| Formula | Space group | Theory | Remark | Hole effective mass (harmonic mean over directions) [m0] |
|---|---|---|---|---|
| CaZrTi₂O₇ | C2, monoclinic | optB88-vdW | doubtful | 2.507 |